With r2SCAN+rVV10 shifted to the HSE06 gap, we obtain for NH4Be2(BO3)F2 (space group R3) a n_⊥c (λ = 589 nm) of 1.50 and a refractive index at 589 nm for light polarized along c of 1.46. With r2SCAN shifted to the HSE06 gap, we obtain for NpKRb2F6 (space group P2_1/c, #14) a 589 nm refractive index for polarization 15° off the c-axis of 1.46, a refractive index for 589 nm light polarised parallel to the b-axis of 1.46 and a RI at 589 nm (vibration direction 49° from a) of 1.50. With r2SCAN shifted to the HSE06 gap, we obtain for V9S8 (space group P1, #1) a 589 nm refractive index for polarization 9° off the c-axis of 3.82, a RI at 589 nm (vibration direction 31° from a) of 3.81 and a refractive index for 589 nm light polarised at an angle of 40° to the b-axis of 3.90. Calculations on Ca3UO6 (space group P21/c) with r2SCAN shifted to the HSE06 gap yield a 589 nm refractive index for polarization 15° off the c-axis of 1.95, a refractive index for 589 nm light polarised parallel to the b-axis of 1.96 and a RI at 589 nm (vibration direction 19° from a) of 1.98. Calculations on Pb2Cu(OH)2Cl3 (space group I41/acd) with r2SCAN shifted to the HSE06 gap+SOC yield a n_⊥c (λ = 589 nm) of 2.12 and a refractive index at 589 nm for light polarized along c of 2.13. With r2SCAN shifted to the HSE06 gap, we obtain for Y2TbLi3Se6 (space group C2/m, #12) a refractive index at 589 nm normal to the ab plane of 2.53, an a-axis refractive index at 589 nm of 2.67 and a refractive index for 589 nm light polarised parallel to the b-axis of 2.67. With r2SCAN+rVV10 shifted to the HSE06 gap, we obtain for Bi2Ba3O (space group Pbam, #55) an a-axis refractive index at 589 nm of 3.36, a refractive index for 589 nm light polarised parallel to the b-axis of 3.47 and a refractive index at 589 nm for light polarized along c of 3.22. Calculations on IrCdTlH6 (space group P312) with r2SCAN shifted to the HSE06 gap+SOC yield a n_⊥c (λ = 589 nm) of 2.47 and a refractive index at 589 nm for light polarized along c of 2.53. With r2SCAN+rVV10 shifted to the HSE06 gap, we obtain for C9H20ClO3PV (space group P-1) a 589 nm refractive index for polarization 15° off the c-axis of 1.63, a RI at 589 nm (vibration direction 40° from a) of 1.64 and a refractive index for 589 nm light polarised at an angle of 47° to the b-axis of 1.68. With r2SCAN shifted to the HSE06 gap, we obtain for ReNa4O5 (space group P-1, #2) a 589 nm refractive index for polarization 36° off the c-axis of 1.20, a refractive index for 589 nm light polarised at an angle of 14° to the b-axis of 1.84 and a RI at 589 nm (vibration direction 26° from a) of 1.93. Calculations on UBr2Cl (space group Cmcm, #63) with r2SCAN+rVV10 shifted to the HSE06 gap yield an a-axis refractive index at 589 nm of 3.03, a refractive index for 589 nm light polarised parallel to the b-axis of 2.01 and a refractive index at 589 nm for light polarized along c of 2.22. Calculations on PuI2F (space group R3m, #160) with r2SCAN+rVV10 shifted to the HSE06 gap yield a n_⊥c (λ = 589 nm) of 2.17 and a refractive index at 589 nm for light polarized along c of 2.18. With r2SCAN+rVV10 shifted to the HSE06 gap, we obtain for PaKCs2S4 (space group P2/m, #10) a RI at 589 nm (vibration direction 48° from a) of 2.07, a refractive index for 589 nm light polarised parallel to the b-axis of 2.24 and a 589 nm refractive index for polarization 31° off the c-axis of 2.30. Calculations on C7H6Cl2OS (space group P2_12_12_1, #19) with r2SCAN+rVV10 shifted to the HSE06 gap yield an a-axis refractive index at 589 nm of 1.77, a refractive index for 589 nm light polarised parallel to the b-axis of 1.82 and a refractive index at 589 nm for light polarized along c of 1.91. Calculations on RuRb5O4F2 (space group Amm2, #38) with r2SCAN shifted to the HSE06 gap yield an a-axis refractive index at 589 nm of 1.71, a refractive index for 589 nm light polarised parallel to the b-axis of 1.71 and a refractive index at 589 nm for light polarized along c of 1.70. Calculations on PtAgNa2O4 (space group P2/m, #10) with r2SCAN shifted to the HSE06 gap yield a refractive index for 589 nm light polarised at an angle of 18° to the b-axis of 2.05, a 589 nm refractive index for polarization 28° off the c-axis of 2.23 and a RI at 589 nm (vibration direction 8° from a) of 1.80.